First-principles data

Crystal & Space group & Case & Theory & Remark & Result \\
\hline
O at the Σ5 (210)[001] symmetric tilt grain boundary in fcc Ir & - & one solute atom per 0.83 nm² & DFT-PBEsol & the same calculation in r2SCAN missed its lab check & min E$_{seg}$ vs. substitutional solute in bulk Ir (E$_{seg}$ < 0: segregation favored) -1.55 eV \\
amorphous In-Ga-Zn-O (In:Ga:Zn = 10:1:1) & - & In atom (neighbours O at 2.03, 2.09, 2.09 and 2.24 Å; nearest metal In at 3.15 Å; 2.23 Å from the defect) at an O vacancy (charge +1; the missing O was bonded to 3 In and 1 Zn; nearest metals In at 2.2 Å, In at 2.2 Å, Zn at 2.7 Å, In at 2.8 Å and Zn at 3.7 Å) & HSE06 on r²SCAN geometries & not checked against measurements; a learned potential made the glass; this method's Ga and In couplings were 30 to 70% too small in two measured radicals; the isotropic part lacks core polarization; this form is never the stable one in HSE06 & Fermi contact term for ¹¹⁵In 290 MHz; ¹¹⁵In HFCC (smallest-magnitude principal component) 269 MHz; principal ¹¹⁵In hyperfine coupling constant of intermediate magnitude 270 MHz; ¹¹⁵In hyperfine interaction along the principal axis of strongest coupling 330 MHz \\
monoclinic HfO2 & P21/c & In on Hf's site, charge 0, spin 1/2, about C1 symmetry, nucleus: Hf with 7 O at 2.03 to 2.27 Å, 4.68 Å from the atom with the most spin & DD-PBE0 on HSE06 geometries & a lower, rearranged state exists & Voronoi spin population of the atom 0.002 electrons \\
a-GaZnO (Ga:Zn = 1:5) & - & O atom (bonded to 2 Ga and 2 Zn; 3.09 Å from the defect) at an O vacancy (charge 0; the missing O was bonded to 1 Ga and 3 Zn; nearest metals Zn at 1.3 Å, Zn at 1.6 Å, Zn at 1.8 Å, Ga at 2.3 Å and Zn at 3.3 Å) & HSE06 on r²SCAN geometries & such values missed their lab check; a learned potential made the glass & electric quadrupole coupling constant C_Q of the O-17 nucleus 3.36 MHz \\
interstitial H in a stack of amorphous HfO2 and amorphous SiO2 between TiN(001) electrodes with 1.7 more O per nm² & - & 1.0 Å from the electrode's outer plane at interface 1 (with the amorphous HfO2), 8.6×10¹³ per cm² & DFT-PBEsol & one site in one model; its own relaxation would lower it; not checked against measurements & E^f at E$_F$ of the metal electrode, vs. H$_2$ molecules 0.12 eV \\
gas-phase reaction SiHMe(OEt)2 + H2O → SiMe(OH)(OEt)2 + H2 & - & - & transition-state theory on ωB97M(2)//PBE0-D3(BJ) & not checked against measurements; the barrier from the reactants' complex may be much higher & log10 of the pseudo-first-order rate constant in s⁻¹ at 100 Pa of co-reactant and 200 °C -13.5; log10 of the pseudo-first-order rate constant in s⁻¹ at 100 Pa of co-reactant and 300 °C -10.9; log10 of the pseudo-first-order rate constant in s⁻¹ at 100 Pa of co-reactant and 400 °C -9.0 \\
RuAl(110) (clean surface) & - & surface Ru atom (bonded to 6 Al and 4 Ru, and to O of the adsorbate; 0.1 Å above the adsorbate-free surface's top heavy atom) beside intact adsorbed SiMe3(OH), areal coverage of 1.00 per square nanometer & r²SCAN ΔSCF on r²SCAN+rVV10 geometries & its lab check passed, but had no case like this & Ru 3d5/2 binding energy shift relative to the substrate peak 0.12 eV; Ru 3d5/2 CLS in the initial-state approximation, relative to the substrate peak 0.26 eV; final-state relaxation term in BE(Ru 3d5/2) − BE(substrate Ru 3d5/2) -0.14 eV \\
amorphous In-Ga-Zn-O (In:Ga:Zn = 4:1:1) & - & O atom (bonded to 4 In; 3.97 Å from the defect) at interstitial H (charge -1; as H on metal; nearest metals In at 1.9 Å, In at 2.0 Å, Ga at 2.8 Å, In at 3.0 Å and In at 3.1 Å) & DFT (r2SCAN) & not checked against measurements; a learned potential made the glass; usually not the lowest form at this charge; without the cell's charged background, about 0.2 eV higher per unit of positive charge; with the core hole its sign may differ & O 1s XPS binding energy shift (initial-state approximation) referenced to the mean of all O sites in the defect-free film -0.27 eV; initial-state O 1s core-level binding energy shift relative to the same atom in the defect-free structure -0.11 eV \\
silicon dangling bond with three oxygen back bonds near the interface between SiO$_2$ and Si(001) (model 2) & - & 2.6 Å into the amorphous SiO2 from interface 1, total charge 0, reaction: Si-H + HCl → Si-Cl + H2 & r²SCAN + transition-state theory with a kT/h prefactor & one path at one site in one model; not checked against measurements & log₁₀ of the forward reaction rate (s⁻¹) including zero-point energy at 125 °C -11.0; log₁₀ of the forward reaction rate (s⁻¹) including zero-point energy at 400 °C -1.0; log10 of the ZPE-corrected reverse rate constant in s⁻¹ at 125 °C -17.5; log10 of the ZPE-corrected reverse rate constant in s⁻¹ at 400 °C -4.9 \\
reaction (Cp)* → cyclo[CCHCHCHCH]* + H* on Si-terminated PtSi(011) (axes b < a < c) & - & - & optB88-vdW//rev-vdW-DF2 & not checked against measurements & ΔE of reaction with adsorbates at infinite separation -0.17 eV \\
clean (10$\bar{1}$0) face of ZnO in the wurtzite structure & - & etch step PF3(g) → F (on 2 Zn) + PF2 (on 1 O and 1 Zn) (PF3 breaking its P-F bond), A$_{cell}$ = 1.34 nm² & r²SCAN+rVV10 & not checked against measurements; the path starts from an adduct; the saddle covers only a later part of the step; the saddle covers only part of the step & E$_a$,rev 0.05 eV \\
hydroxylated m-ZrO$_2$($\bar{1}$11) with 4.5 bridging OH/nm² & - & reaction [C5H13O2Si]* + Ru(tmm)(CO)3 → [C5H13O2Si]Ru(tmm)(CO)2* + CO (Ru(tmm)(CO)3 = tricarbonyl(trimethylenemethane)ruthenium) at a full inhibitor layer of trimethoxy(propyl)silane (bound by Si(nPr)(OMe)3 + H* → SiC5H13O2* + CH4O; 2.3 per nm²), in-plane cell area 1.33 nm² & ωB97M-V//r²SCAN+rVV10 & not checked against measurements; from a constrained structure, not a true saddle & apparent activation energy relative to the separated reactants 3.79 eV; surface reaction barrier starting from the adsorbed state 4.35 eV \\
fluorine substituted on the oxygen site at the 180° domain wall on (010) in ferroelectric Pca2_1 HfO$_2$ & - & tetragonal order parameter of opposite sign on the two sides, polar layers in registry, local Pbca stacking, charge q = +1, defect at (0.25, 0.75, 0.25) referred to the nonpolar parent cell, O site (CN 3), 53 Å² of wall per defect, wall moves by O shifting across the cation plane & r²SCAN+rVV10 & not checked against measurements & pristine-wall migration barrier for the same area of wall 0.826 eV \\
Si$_2$N$_2$O on Si(001) & - & Si dangling bond (backed by three Si, a centre of the Pb family) near the interface, located in Si, interface 1 at a distance of 0.9 Å & HISS & one site in one model; the same calculation in HSE06 failed its lab check & thermodynamic transition level ε(+1/0) relative to the Si valence band maximum 0.19 eV; thermodynamic transition level ε(0/-1) relative to the Si valence band maximum 1.40 eV \\
melt-quenched amorphous InGaZnO$_4$ (quench rate 3 K/ps) & - & 11 O atoms (those within 4 Å of the defect) at an O vacancy (charge +2; the missing O was bonded to 3 In; nearest metals In at 2.2 Å, In at 2.3 Å, In at 2.4 Å, Zn at 2.8 Å and Ga at 3.4 Å) & DFT (r2SCAN) & not checked against measurements; a learned potential made the glass; includes a lasting rearrangement of the glass; without the cell's charged background, about 0.2 eV higher per unit of positive charge & initial-state contribution to the mean oxygen 1s binding-energy shift from the same atoms in the absence of the defect 0.27 eV \\
atomic F adsorbed on clean Pd(111) & - & surface concentration 0.95E14 cm-2 & RPA@PBEsol//r²SCAN+rVV10 & not checked against measurements & adsorbate binding energy E$_b$ (more negative = stronger binding) -2.65 eV \\
the reaction CH3N(C)CHC* → CH3NC* + CHC* on Ni(111) & - & - & optB88-vdW//rev-vdW-DF2 & the same calculation in rev-vdW-DF2 missed its lab check & barrier height from the adsorbed reactant to the transition state 1.12 eV \\
CuAl$_2$(100) surface & No. 140 & outer planes as cut: Cu2/Al2/Al2/Cu2 at depths of 0.0/1.0/2.1/3.0 Å, axes: 6.0 × 6.0 × 4.9 Å & RPBE//rev-vdW-DF2 & not checked against measurements & surface energy per unit area (at mid-range chemical potentials) 1.4 J m-2 \\
zinc-blende InP & No. 216 & O-N pair (OP–NP), charge 0, Cs symmetry, local vibrational mode: the 4th highest of 6 & DFT (r2SCAN) & - & KE(defect O)/KE(mode) 0.86; KE(defect N)/KE(mode) 0.06; modal KE fraction (In neighbour, 2.20 Å from defect O) 0.02; angle between ⟨111⟩ and the displacement of the defect O atom 19 deg \\
amorphous HfO$_2$ capacitor with Ti$_3$AlC(001) electrodes & - & O atom (bonded to 1 Al at 1.85 Å and 3 Hf at 2.04 to 2.76 Å; 1.8 Å into the amorphous HfO2 from the electrode's outer plane) in a stack & PBEsol ΔSCF on r²SCAN geometries & atoms' shifts narrowly missed their lab check; one small model of the interface; the stack's own moments are left out; the shift's zero is unsure by a few tenths of an eV & O 1s binding energy shift relative to the average in amorphous HfO$_2$ at 3 to 5.5 Å from the metal -0.52 eV; initial-state shift of the oxygen 1s binding energy from its average in the amorphous HfO$_2$ at distances of 3 to 5.5 Å from the metal -0.15 eV; final-state contribution to the O 1s core-level shift relative to the mean line in amorphous HfO$_2$ 3 to 5.5 Å from the metal -0.37 eV \\
N$_2$H$_4$/NiSi(010) adsorption system, bare substrate, Pnma axes with b < a and b < c & - & intact molecule, surface coverage 0.89 nm^-2 & r²SCAN+rVV10 & not checked against measurements; the thin slab distorts; the surface is metastable, as it has a lower form; at best metastable, as a reacted form is lower in r2SCAN+rVV10 & adsorbate binding energy E$_b$ (more negative = stronger binding) -1.61 eV \\
β-Si$_3$N$_4$(0001) (NH$_2$: 6.0 nm⁻², NH: 6.0 nm⁻²) & - & band of the antisymmetric N-H stretch of weakly hydrogen-bonded NH2 bonded to Si (4 modes per cell) at the reacting site before the step N-MoF5* + N2H4 → N-MoF4(NHNH2)* + HF (earlier: MoF6 binds at N-H and loses F as HF; one surface proton had also moved), 1.5 nm² per periodic cell & r²SCAN+rVV10 & such values missed their lab check in r2SCAN+rVV10 & lower end of the band's harmonic frequency range 3587 cm⁻¹; maximum harmonic wavenumber among the band's modes 3631 cm⁻¹ \\
perovskite CaTiO$_3$ with 4 Ca replaced by La and 4 Ti by Al in a supercell of 8 formula units & - & single stress-free SQS, space group P1, pseudocubic axes a ≤ b ≤ c, single-domain response at 0 K and constant strain & r²SCAN+rVV10 with PBEsol's Born charges and ε∞ & this method missed its lab check; the perovskite cell's tilts and polarity may come from its cation order; r2SCAN+rVV10 overestimates undoped CaTiO3's permittivity & secant permittivity along c between ±1 MV/cm 47.0; induced dipole moment per unit volume at 1 MV/cm along +c or −c, whichever is dielectrically stiffer 3.94 μC cm⁻²; capacitive energy density on charging to 1 MV/cm along +c or −c, whichever is dielectrically stiffer 1.95 J/cm³; field-induced polarisation along c at 1 MV/cm, softer sense 4.20 μC cm⁻²; dielectric energy storage density at 1 MV/cm along the more polarizable of the +c and −c directions 2.12 J/cm³ \\
gaseous SnF2Cl2 & - & name: dichlorodifluorotin & ωB97X-D3(BJ) & - & Hirshfeld charge q(Sn) 0.75 e; Hirshfeld partial charge on each fluorine atom -0.26 e; Hirshfeld partial charge on each chlorine atom -0.11 e \\